Calculated properties

compound, system, theory, remark, lower bound on log10(r_uptake on W(110) / r_uptake on SiO2) at 250 °C, "orders of magnitude by which uptake on W(110) is faster than on SiO2 at 250 °C, upper limit"
bare W(110) versus amorphous SiO2 with 4.1 OH per nm², "initial uptake of triethylaluminium after the inhibitor (dimethylamino)trimethylsilane (100 Pa; a full layer wherever it stays), precursor at 10 Pa", transition-state theory on rev-vdW-DF2//r²SCAN+rVV10 (no better than guessing on published processes), "this method missed its lab check on sticking probabilities; first steps on ideal surfaces, not a film's selectivity; one patch of a glass that a learned potential made; the limits are for a further step that takes 1 s or no time; the slab has a lower form; this approach missed its lab check on selectivity; uptake on SiO2 may be too high; uptake on W(110) is rough", 10.1, 11.1